Simulation summary

Mo$_{2}$V$_{2}$Se$_{7}$Te (Cm), neutral vacant Se site (site 6 of 7), cell size N$_{atoms}$ = 24 by rVV10 => density of states within about 0.4 eV of the Fermi level 0.330 states/eV per atom, net spin moment of the cell 0.037 μB, largest spin moment on one atom 0.414 μB
Hf$_{4}$Zr$_{3}$C$_{7}$ (Cm), N at the C position (site 4 of 7), on 1 of 21 sublattice sites by r2SCAN meta-GGA => density of states within about 0.4 eV of the Fermi level 0.131 states/eV per atom
ScAgSn (P6$_{3}$mc), Cd at the Sn position, on 1 of 12 sublattice sites by HSE06 hybrid DFT => density of states within about 0.4 eV of the Fermi level 0.238 states/eV per atom
FeB-type TiSi (Pnma), Pt at the Si position, on 1 of 16 sublattice sites by GGA-PBEsol => density of states within about 0.4 eV of the Fermi level 0.513 states/eV per atom
Ga$_{3}$AlN$_{2}$As$_{2}$ (Pm), neutral vacant Al site, cell size N$_{atoms}$ = 32 by GGA-PBEsol => density of states within about 0.4 eV of the Fermi level 0.143 states/eV per atom
SrCaPdGa (C2), In substituting for Ga, 1 in 7 by HSE06 hybrid DFT => density of states within about 0.4 eV of the Fermi level 0.496 states/eV per atom
Ga$_{2}$NAs (Pmc2$_{1}$) by GGA-PBEsol => density of states within about 0.4 eV of the Fermi level 0.060 states/eV per atom
Sr$_{2}$Pt$_{4}$CuAl$_{3}$ (P$\bar{4}$m2) by HSE06 hybrid DFT => density of states within about 0.4 eV of the Fermi level 0.376 states/eV per atom
Co$_{5}$Cu$_{2}$ (C2/m) by v2-sregTM => density of states within about 0.4 eV of the Fermi level 0.840 states/eV per atom, spin polarisation near the Fermi level -64.16 %, largest spin moment on one atom 1.697 μB
EuIrAl$_{4}$Si$_{2}$ (P4/mmm), Rh at the Ir position, on 1 of 4 sublattice sites by HSE06 hybrid DFT => density of states within about 0.4 eV of the Fermi level 0.202 states/eV per atom, spin polarisation near the Fermi level 6.22 %, net spin moment of the cell 27.78 μB, largest spin moment on one atom 6.922 μB
rock-salt InSe, Gd at the In position, on 1 of 16 sublattice sites by GGA-PBEsol => density of states within about 0.4 eV of the Fermi level 0.506 states/eV per atom, spin polarisation near the Fermi level -15.59 %, net spin moment of the cell 6.979 μB, largest spin moment on one atom 6.891 μB
Sc$_{3}$Rh$_{2}$In$_{3}$ (P$\bar{6}$2m), Ir at the Rh position, on 1 of 6 sublattice sites by GGA-PBEsol => density of states within about 0.4 eV of the Fermi level 0.608 states/eV per atom
Pd2Sn (Pnma), Ga substituting for Sn, 1 in 8 by MS-B86bl => density of states within about 0.4 eV of the Fermi level 0.327 states/eV per atom
Pt$_{2}$BiSe$_{3}$ (R$\bar{3}$m), In at the Bi position, on 1 of 4 sublattice sites by r2SCAN meta-GGA => density of states within about 0.4 eV of the Fermi level 0.373 states/eV per atom
A15 Nb3Sn (Pm-3n) by HISS => density of states within about 0.4 eV of the Fermi level 0.927 states/eV per atom
InAlSeS (Cm) by GGA-PBEsol => density of states within about 0.4 eV of the Fermi level 0.088 states/eV per atom